Simulation summary

compound	symmetry	theory	remark	calculated VBM–CBM gap [eV]
KNd2CuS4	Cmcm	hybrid DFT (HSE06)	4f levels left out	1.76